DFT results

Formula & Space group & Method & Result \\
\hline
K3Ce3GeSe8 & R-3m & r2SCAN+rVV10 & net magnetization 0.025 T; electron spin polarisation at ε$_F$ 98 % \\
intermetallic HfPdGa & P-62c & r2SCAN & optical reflectivity R at 450 nm 51 %; optical reflectivity R at 550 nm 55 %; optical reflectivity R at 633 nm 55 %; optical reflectivity R at 650 nm 57 % \\